formula, space group, case, functional, remark, result
monoclinic HfO2, P21/c, "La on Hf's site, net spin 3 μB at charge +2 and 2 μB at charge +1", DD-r2SCAN, the same atoms are lower as another defect; from an extrapolated curve; such values missed their lab check, "reorganisation energy λ for q = +2, starting at the q = +1 equilibrium geometry 1.11 eV; Huang–Rhys S of the final charge state +2 after a vertical transition at the geometry of charge state +1 36"
beta-silicon nitride, -, "B on the Si site next to interstitial H, net spin 1 μB at charge -1 and 0 μB at charge -2, in a metastable form at charge -2", HSE06, one charge is never the lowest (negative U); it has rearranged away from the named sites; the pair isn't bound at some charges; such values missed their lab check, "reorganisation energy λ for q = -1, starting at the q = -2 equilibrium geometry 2.08 eV; reorganisation energy λ for q = -2, starting at the q = -1 equilibrium geometry 1.71 eV"